Q: What does MACE-MPA-0 (machine-learned potential) give for Na2NiCuAs2 (P-6m2)?
A: The formation energy is -0.23 eV per atom.